Within PW6B95-D3(BJ)//ωB97X-D3(BJ), the gas-phase ligand exchange Rh(EtCp)(CO)2 + AlCl3 → RhCl(CO)2 + Al(EtCp)Cl2 (remark: not checked against measurements) is found to have an enthalpy change at 298 K from the separated reactants to the singlet activated complex of step 2 of 2 of -2.8 kJ mol⁻¹.